{"formula": "AlCl overlayer on Ru(0001)", "case": "surface cell area 1.02 nm²", "xc": "optB88-vdW//rev-vdW-DF2", "remark": "not checked against measurements; lies above a mixture of thinner and denser layers in rev-vdW-DF2", "mean adsorption energy per adsorbate (negative if bound) (2.9 per nm²) [eV]": -3.09, "mean adsorption energy per adsorbate (negative if bound) (3.9 per nm²) [eV]": -3.15, "mean adsorption energy per adsorbate (negative if bound) (5.9 per nm²) [eV]": -3.22}